Calculated properties

Crystal & Theory & Remark & Result \\
\hline
a-GeSiTeS (atomic ratio Ge:Si:Te:S = 30:11:51:8) & r²SCAN with HSE06's shift & a learned potential made the glass; this method failed a lab check: Tauc gap, between like materials & calculated Tauc optical gap 0.655 eV \\
a-Si29.3Ca6O64.7 & r²SCAN with HSE06's shift & a learned potential made the glass & calculated Tauc optical gap 6.846 eV; refractive index (633 nm) 1.521 \\
a-InAsSe (atomic ratio In:As:Se = 7:36:57) & r²SCAN with HSE06's shift & a learned potential made the glass; this method failed a lab check: Tauc gap, between like materials & calculated Tauc optical gap 1.503 eV \\
a-Pb10.8Bi9.2Ti5Te13.5O61.5 & r²SCAN with HSE06's shift & a learned potential made the glass & calculated Tauc optical gap 3.480 eV; refractive index (633 nm) 2.276 \\